Relaxed structures from a DFT study of W on C's site at the 30° Shockley partial in C (Fd-3m)

They can include metastable forms and reference structures, such as a clean host or a free molecule. Learned potentials proposed many of the starting structures, and made any amorphous part.

The defect in the dipole's cell (C575W, charge +1, net moment 1 μB), relaxed in r2SCAN:
576
Lattice="13.4648 -12.3769 0.6472 12.7765 12.3769 -0.4994 0 0 10.0687" pbc="T T T"
C 7.863 4.334 -0.156
C 7.866 5.886 -0.169
C 10.815 3.847 -0.056
C 16.618 4.388 -0.08
C 12.259 5.906 -0.05
C 16.61 5.917 -0.087
C 9.336 6.414 -0.101
C 18.055 6.435 -0.13
C 9.358 7.969 -0.074
C 9.403 1.776 -0.024
C 13.773 1.802 0.006
C 10.848 2.306 -0.018
C 15.207 2.325 -0.018
C 15.179 3.864 -0.047
C 12.268 4.365 -0.044
C 13.713 6.421 -0.047
C 13.723 7.961 -0.03
C 10.832 8.484 -0.029
C 15.172 8.471 -0.04
C 10.883 10.032 0.034
C 15.197 10.009 -0.003
C 12.346 10.547 0.045
C 8.116 -0.296 0.132
C 9.508 0.233 0.074
C 8.141 -1.855 0.205
C 18.352 -4.432 0.313
C 6.736 -3.941 0.311
C 6.735 -2.456 0.303
C 5.28 -4.428 0.374
C 19.839 -4.121 0.412
C 3.853 -1.861 0.47
C 3.886 -0.284 0.563
C 2.506 0.249 0.628
C 2.628 1.811 0.745
C 21.664 -1.599 0.789
C 25.888 -0.26 0.773
C 24.474 0.276 0.814
C 4.128 2.309 0.806
C 21.603 -0.132 0.928
C 4.157 3.852 0.865
C 21.674 2.404 0.999
C 21.684 3.922 1.01
C 5.642 4.341 0.981
C 20.235 1.915 1.117
C 8.611 3.829 1.143
C 18.787 4.417 1.108
C 18.782 5.935 1.105
C 7.137 6.395 1.069
C 6.026 -0.439 1.202
C 7.183 1.738 1.156
C 15.945 1.817 1.241
C 8.64 2.285 1.188
C 17.372 2.351 1.195
C 13.003 3.854 1.223
C 17.349 3.885 1.166
C 10.073 4.357 1.182
C 14.449 4.372 1.213
C 10.068 5.904 1.176
C 14.438 5.909 1.206
C 11.531 6.421 1.206
C 15.885 6.424 1.185
C 11.548 7.966 1.229
C 15.89 7.955 1.197
C 13.008 8.479 1.243
C 14.572 -0.254 1.324
C 18.893 -0.19 1.304
C 11.656 0.25 1.329
C 16.002 0.274 1.295
C 11.593 1.793 1.264
C 13.035 2.313 1.255
C 13.048 10.023 1.29
C 14.5 10.537 1.286
C 11.754 -10.532 1.392
C 13.209 -10.024 1.391
C 13.24 -8.482 1.432
C 14.7 -7.977 1.447
C 11.786 -4.374 1.448
C 13.231 -3.859 1.437
C 13.194 -2.317 1.402
C 10.286 -1.817 1.415
C 14.633 -1.798 1.391
C 10.226 -0.274 1.358
C 7.347 0.198 1.351
C 10.353 -7.952 1.473
C 10.354 -6.422 1.48
C 14.709 -6.433 1.464
C 11.8 -5.91 1.459
C 16.171 -5.928 1.494
C 16.161 -4.378 1.482
C 8.885 -3.881 1.494
C 17.624 -3.865 1.523
C 8.86 -2.346 1.462
C 17.579 -2.306 1.47
C 20.228 0.446 1.481
C 19.115 -6.479 1.626
C 7.456 -5.933 1.559
C 7.45 -4.415 1.555
C 6.009 -1.911 1.55
C 18.999 -1.723 1.565
C 20.608 -4.432 1.717
C 4.558 -3.916 1.658
C 4.574 -2.394 1.674
C 22.1 -3.878 1.814
C 4.738 0.21 1.796
C 22.213 -2.306 1.94
C 1.788 -0.271 1.87
C 0.372 0.261 1.909
C 23.679 -1.815 1.978
C 23.767 -0.237 2.07
C 22.396 0.333 2.144
C 4.864 1.759 2.061
C 22.405 1.885 2.215
C 6.386 2.238 2.306
C 6.386 3.81 2.29
C 20.959 4.432 2.293
C 19.504 2.46 2.361
C 19.503 3.945 2.352
C 7.864 4.336 2.366
C 16.621 4.387 2.437
C 7.865 5.891 2.354
C 16.611 5.917 2.429
C 9.334 6.42 2.418
C 18.057 6.434 2.388
C 9.351 7.978 2.441
C 18.117 0.309 2.522
C 9.394 1.775 2.496
C 13.776 1.802 2.523
C 18.092 1.863 2.454
C 10.845 2.304 2.5
C 15.211 2.324 2.498
C 10.813 3.846 2.462
C 15.181 3.863 2.469
C 12.267 4.365 2.473
C 12.259 5.907 2.468
C 13.713 6.422 2.47
C 13.725 7.962 2.488
C 10.83 8.485 2.493
C 15.178 8.474 2.477
C 15.21 10.015 2.514
C 13.915 -10.549 2.637
C 12.456 -1.805 2.649
C 12.402 -0.261 2.595
C 16.725 -0.237 2.575
C 9.468 0.235 2.605
C 13.834 0.259 2.573
C 10.892 10.033 2.562
C 12.348 10.547 2.575
C 11.059 -9.997 2.681
C 15.387 -10.037 2.659
C 11.075 -8.465 2.712
C 15.422 -8.495 2.707
C 12.523 -7.961 2.701
C 12.528 -6.423 2.714
C 13.98 -5.914 2.717
C 9.616 -4.385 2.741
C 13.967 -4.373 2.706
C 11.055 -3.864 2.707
C 15.419 -3.859 2.716
C 11.022 -2.326 2.674
C 15.376 -2.315 2.675
C 8.118 -1.837 2.726
C 16.816 -1.789 2.678
C 8.024 -0.304 2.66
C 16.897 -7.995 2.756
C 8.183 -6.432 2.794
C 16.908 -6.443 2.773
C 9.628 -5.915 2.752
C 18.381 -5.936 2.841
C 18.379 -4.37 2.822
C 6.716 -3.898 2.833
C 6.701 -2.354 2.824
C 5.278 -4.419 2.892
C 19.861 -3.849 2.898
C 19.873 -2.272 2.876
C 3.888 -1.86 2.986
C 21.426 -1.765 3.142
C 3.991 -0.304 3.068
C 2.554 0.245 3.128
C 20.276 0.439 3.174
C 25.881 -0.259 3.306
C 21.596 -0.203 3.34
C 24.466 0.277 3.346
C 2.641 1.808 3.257
C 4.134 2.305 3.318
C 4.163 3.855 3.379
C 20.258 1.913 3.538
C 21.681 2.411 3.499
C 21.687 3.926 3.524
C 5.645 4.348 3.495
C 18.786 4.419 3.634
C 18.782 5.936 3.629
C 7.123 6.433 3.567
C 18.968 -0.197 3.749
C 7.161 1.731 3.683
C 8.633 2.28 3.708
C 17.37 2.352 3.716
C 8.606 3.828 3.661
C 13.003 3.854 3.739
C 17.348 3.887 3.688
C 10.071 4.357 3.699
C 14.448 4.372 3.728
C 10.066 5.906 3.692
C 14.438 5.909 3.722
C 11.53 6.42 3.723
C 15.884 6.424 3.702
C 11.545 7.964 3.746
C 15.889 7.954 3.715
C 14.569 -0.254 3.847
C 11.659 0.25 3.837
C 15.997 0.27 3.819
C 11.594 1.793 3.778
C 15.944 1.816 3.762
C 13.035 2.313 3.77
C 13.008 8.478 3.76
C 13.051 10.022 3.806
C 14.504 10.537 3.802
C 11.754 -10.532 3.916
C 13.209 -10.023 3.913
C 13.192 -2.318 3.919
C 10.286 -1.817 3.926
C 14.631 -1.799 3.908
C 10.232 -0.274 3.864
C 7.27 0.197 3.936
C 13.24 -8.481 3.951
C 14.702 -7.974 3.965
C 10.354 -7.95 3.989
C 10.354 -6.421 3.998
C 14.711 -6.43 3.981
C 11.8 -5.91 3.977
C 16.175 -5.921 4.011
C 11.786 -4.374 3.966
C 16.165 -4.371 3.997
C 8.886 -3.882 4.005
C 13.23 -3.859 3.954
C 17.631 -3.849 4.034
C 8.861 -2.346 3.974
C 17.601 -2.296 3.977
C 19.079 -1.741 4.006
C 19.118 -6.461 4.137
C 7.456 -5.932 4.069
C 7.45 -4.415 4.062
C 20.597 -4.371 4.209
C 4.554 -3.919 4.18
C 4.564 -2.401 4.21
C 5.984 -1.907 4.161
C 22.079 -3.868 4.331
C 22.118 -2.311 4.405
C 1.8 -0.272 4.378
C 4.659 0.216 4.38
C 0.382 0.26 4.416
C 23.616 -1.811 4.466
C 5.97 -0.436 4.526
C 23.7 -0.244 4.59
C 22.258 0.307 4.648
C 4.843 1.77 4.589
C 22.358 1.865 4.724
C 6.378 2.252 4.824
C 6.381 3.818 4.805
C 20.961 4.423 4.808
C 19.536 2.359 4.87
C 19.521 3.903 4.864
C 7.859 4.344 4.876
C 7.858 5.909 4.86
C 16.609 5.919 4.945
C 9.329 6.425 4.93
C 18.054 6.436 4.904
C 18.207 0.308 5.017
C 9.403 1.775 5.009
C 13.771 1.802 5.038
C 18.114 1.844 4.959
C 10.848 2.305 5.015
C 15.205 2.326 5.013
C 10.815 3.847 4.978
C 15.178 3.865 4.985
C 12.268 4.365 4.99
C 16.617 4.392 4.952
C 12.259 5.906 4.984
C 13.713 6.421 4.987
C 9.342 7.98 4.953
C 13.723 7.96 5.005
C 10.82 8.486 5.004
C 15.173 8.471 4.995
C 15.199 10.009 5.033
C 12.393 -0.262 5.112
C 16.76 -0.238 5.076
C 9.508 0.233 5.108
C 13.823 0.259 5.089
C 10.863 10.031 5.059
C 12.337 10.547 5.079
C 13.92 -10.549 5.151
C 11.039 -10.013 5.198
C 15.39 -10.038 5.173
C 11.066 -8.473 5.23
C 15.425 -8.495 5.222
C 12.52 -7.965 5.219
C 12.526 -6.426 5.231
C 13.98 -5.915 5.233
C 13.966 -4.373 5.221
C 11.052 -3.864 5.224
C 15.419 -3.857 5.23
C 11.017 -2.325 5.19
C 15.38 -2.312 5.184
C 8.141 -1.855 5.239
C 12.449 -1.805 5.164
C 16.831 -1.784 5.182
C 8.116 -0.296 5.166
C 16.899 -7.994 5.271
C 8.18 -6.431 5.312
C 16.909 -6.441 5.288
C 9.626 -5.915 5.269
C 9.613 -4.384 5.258
C 18.375 -4.365 5.335
C 6.736 -3.941 5.346
C 6.735 -2.456 5.337
C 18.38 -5.932 5.355
C 5.28 -4.427 5.408
C 19.85 -3.834 5.41
C 19.849 -2.251 5.379
C 3.854 -1.861 5.506
C 3.887 -0.284 5.598
C 21.377 -1.765 5.653
C 2.507 0.249 5.663
C 25.882 -0.261 5.808
C 24.463 0.271 5.845
C 2.63 1.813 5.779
C 4.129 2.312 5.84
C 21.505 -0.211 5.915
C 4.159 3.857 5.898
C 21.668 2.397 6.029
C 21.682 3.919 6.043
C 5.642 4.348 6.011
C 20.229 1.916 6.143
C 18.785 4.42 6.139
C 18.782 5.937 6.139
C 7.12 6.43 6.079
C 6.026 -0.44 6.236
C 7.183 1.737 6.188
C 8.64 2.284 6.219
C 17.366 2.363 6.217
C 8.611 3.827 6.17
C 17.346 3.891 6.194
C 10.072 4.357 6.213
C 14.448 4.373 6.246
C 10.066 5.905 6.204
C 14.438 5.909 6.24
C 11.529 6.421 6.238
C 15.885 6.425 6.219
C 15.891 7.955 6.231
C 18.879 -0.183 6.32
C 15.992 0.277 6.319
C 11.592 1.793 6.297
C 15.94 1.821 6.268
C 13.034 2.314 6.288
C 13.002 3.854 6.257
C 11.542 7.966 6.259
C 13.005 8.479 6.275
C 13.042 10.022 6.32
C 14.498 10.537 6.319
C 11.751 -10.537 6.426
C 13.208 -10.026 6.425
C 13.188 -2.317 6.43
C 10.285 -1.817 6.449
C 14.623 -1.798 6.415
C 10.226 -0.275 6.391
C 14.565 -0.252 6.352
C 7.347 0.198 6.385
C 11.655 0.25 6.363
C 13.239 -8.484 6.466
C 10.35 -7.954 6.506
C 14.701 -7.976 6.481
C 10.353 -6.423 6.514
C 14.709 -6.432 6.497
C 11.799 -5.912 6.493
C 16.172 -5.923 6.526
C 11.785 -4.375 6.482
C 16.158 -4.374 6.512
C 8.885 -3.881 6.529
C 13.228 -3.859 6.469
C 17.618 -3.853 6.546
C 8.859 -2.346 6.497
C 17.572 -2.299 6.485
C 19.026 -1.737 6.492
C 20.21 0.443 6.49
C 7.455 -5.931 6.593
C 7.45 -4.414 6.59
C 6.01 -1.911 6.585
C 19.115 -6.463 6.651
C 20.591 -4.374 6.721
C 4.558 -3.916 6.692
C 4.574 -2.394 6.708
C 22.075 -3.874 6.847
C 4.738 0.209 6.83
C 22.112 -2.325 6.905
C 1.786 -0.272 6.903
C 0.369 0.259 6.941
C 23.619 -1.817 6.972
C 23.74 -0.251 7.087
C 22.357 0.286 7.148
C 4.864 1.758 7.094
C 22.389 1.864 7.235
C 6.385 2.237 7.337
C 6.384 3.808 7.318
C 20.958 4.432 7.325
C 19.499 2.464 7.387
C 19.501 3.947 7.384
C 7.863 4.331 7.385
C 7.864 5.88 7.366
C 9.332 6.414 7.445
C 18.057 6.435 7.422
C 18.083 0.353 7.511
C 9.394 1.775 7.529
C 18.077 1.883 7.465
C 10.845 2.303 7.534
C 15.208 2.326 7.531
C 10.813 3.846 7.495
C 15.18 3.864 7.503
C 12.267 4.365 7.507
C 16.62 4.389 7.47
C 12.259 5.907 7.5
C 16.611 5.918 7.464
C 13.713 6.422 7.504
C 9.347 7.969 7.466
C 13.724 7.962 7.521
C 10.823 8.483 7.52
C 15.177 8.474 7.51
C 15.209 10.014 7.546
C 12.4 -0.261 7.629
C 16.701 -0.222 7.594
C 9.468 0.235 7.639
C 13.83 0.26 7.606
C 13.774 1.803 7.556
C 10.868 10.03 7.571
C 12.336 10.547 7.595
C 13.914 -10.55 7.669
C 11.05 -10.01 7.71
C 15.386 -10.038 7.692
C 11.07 -8.471 7.745
C 15.421 -8.496 7.74
C 12.52 -7.965 7.734
C 12.526 -6.426 7.747
C 13.978 -5.916 7.75
C 13.963 -4.375 7.738
C 11.054 -3.864 7.741
C 15.412 -3.858 7.745
C 11.022 -2.325 7.708
C 15.354 -2.312 7.69
C 12.454 -1.804 7.682
C 16.774 -1.782 7.679
C 8.024 -0.304 7.694
C 16.895 -7.997 7.788
C 8.183 -6.432 7.828
C 16.904 -6.446 7.805
C 9.627 -5.915 7.786
C 9.616 -4.385 7.775
C 18.362 -4.378 7.849
C 19.793 -2.26 7.844
C 8.118 -1.837 7.761
C 18.374 -5.942 7.87
C 5.278 -4.419 7.927
C 6.716 -3.898 7.867
C 19.825 -3.862 7.918
C 6.702 -2.354 7.858
C 3.888 -1.86 8.019
C 3.991 -0.304 8.101
C 21.418 -1.754 8.162
C 2.552 0.243 8.161
C 20.255 0.444 8.184
C 25.875 -0.261 8.332
C 2.639 1.806 8.29
C 21.577 -0.206 8.372
C 24.458 0.274 8.37
C 4.132 2.301 8.351
C 4.159 3.847 8.411
C 21.676 2.406 8.525
C 5.64 4.336 8.525
C 20.25 1.912 8.566
C 21.685 3.923 8.554
C 7.133 6.374 8.578
C 18.886 -0.12 8.703
C 7.161 1.73 8.716
C 8.633 2.279 8.74
C 17.366 2.356 8.747
C 8.607 3.825 8.691
C 17.347 3.888 8.722
C 10.072 4.354 8.732
C 18.786 4.418 8.669
C 10.067 5.902 8.723
C 18.782 5.935 8.664
C 15.884 6.423 8.737
C 15.888 7.953 8.749
C 18.836 -1.581 8.808
C 11.594 1.793 8.813
C 15.94 1.82 8.796
C 13.035 2.314 8.805
C 13.003 3.854 8.774
C 14.448 4.372 8.763
C 14.438 5.908 8.757
C 11.53 6.42 8.755
C 11.546 7.965 8.777
C 13.008 8.478 8.791
C 13.046 10.022 8.834
C 14.501 10.537 8.832
C 11.749 -10.535 8.944
C 13.206 -10.025 8.944
C 14.626 -1.797 8.94
C 10.233 -0.273 8.899
C 14.564 -0.252 8.881
C 11.659 0.25 8.872
C 15.989 0.276 8.851
C 13.238 -8.483 8.983
C 10.352 -7.952 9.021
C 14.699 -7.977 8.999
C 10.354 -6.422 9.031
C 14.708 -6.432 9.014
C 11.8 -5.911 9.011
C 16.17 -5.927 9.044
C 11.786 -4.374 9
C 16.158 -4.374 9.03
C 8.886 -3.882 9.04
C 13.23 -3.859 8.988
C 8.861 -2.346 9.008
C 13.191 -2.317 8.953
C 17.516 -2.277 8.968
C 10.287 -1.817 8.961
C 7.27 0.197 8.97
C 7.456 -5.933 9.103
C 7.45 -4.415 9.097
C 17.62 -3.855 9.06
C 19.11 -6.485 9.165
C 20.599 -4.474 9.241
C 4.554 -3.919 9.215
C 4.564 -2.401 9.244
C 5.984 -1.907 9.195
C 22.099 -3.905 9.373
C 22.178 -2.331 9.423
C 1.798 -0.273 9.409
C 4.658 0.215 9.414
C 0.379 0.259 9.447
C 23.644 -1.807 9.495
C 5.97 -0.436 9.56
C 23.71 -0.235 9.617
C 4.842 1.768 9.623
C 22.278 0.333 9.68
C 22.363 1.877 9.751
C 6.381 3.812 9.841
C 20.961 4.421 9.842
C 6.378 2.249 9.859
C 19.536 2.355 9.907
C 19.522 3.9 9.899
C 18.111 1.846 9.998
W 20.074 -2.265 10.09
C 12.394 -0.262 10.148
C 16.754 -0.233 10.115
C 13.826 0.258 10.126
C 18.192 0.321 10.051
C 13.918 -10.551 10.183
C 11.042 -10.008 10.229
C 15.387 -10.042 10.207
C 11.019 -2.325 10.226
C 15.375 -2.31 10.223
C 12.453 -1.805 10.201
C 16.815 -1.778 10.219
C 11.068 -8.47 10.262
C 15.42 -8.502 10.256
C 12.52 -7.964 10.252
C 16.89 -8.008 10.305
C 16.896 -6.465 10.322
C 8.181 -6.432 10.345
C 12.526 -6.425 10.265
C 9.626 -5.915 10.303
C 13.98 -5.915 10.268
C 9.614 -4.384 10.292
C 13.967 -4.373 10.257
C 11.053 -3.864 10.259
C 15.42 -3.857 10.267
C 18.354 -5.976 10.388
